First-principles data

crystal & space group & functional & elastic shear modulus [GPa] & Young's modulus E [GPa] \\
\hline
K2YHfAu4 & P4/mmm & PBEsol & 21 & 54 \\
sodium tungstate & Cmcm & r2SCAN & 20 & 52 \\
W25Mo3GeAs & P4mm & r2SCAN & 157 & 399 \\
delafossite CuGaO2 & R-3m & r2SCAN+U+rVV10 & 63 & 168 \\
Mg2Cd14TeS15 & P4/mmm & r2SCAN & 39 & 99 \\
KSc2OTe2 & P4/mmm & r2SCAN & 22 & 56 \\
Sc5Zr2N9 & P4/mmm & r2SCAN & 93 & 238 \\
Sc7Ta8N16 & R-3m & r2SCAN & 204 & 497 \\
radium nitrate & P-1 & r2SCAN+rVV10 & 8 & 21 \\
Sc3Re2Si3 & Cmcm & r2SCAN & 41 & 111 \\
Mg5InBi4 & P-3m1 & r2SCAN+rVV10 & 14 & 38 \\
Hf3Si4SbTe & Cmcm & r2SCAN & 75 & 184 \\
LuInSe2 & R-3m & r2SCAN+rVV10 & 27 & 67 \\
Mn(H2PO4)2 & C2/c & r2SCAN+U+rVV10 & 21 & 55 \\
Ti2TcSi2 & P4/mbm & r2SCAN & 117 & 290 \\
CaHf7S12 & C2 & r2SCAN & 50 & 124 \\